formula & space group & functional & electron effective mass along a [m_e] & electron effective mass me* along the c direction [m_e] & me*[010] [m_e] \\
\hline
orthorhombic K5CuO2(CO3) & Aem2 & DFT-r2SCAN & 0.90 & 1.7 & 2.8 \\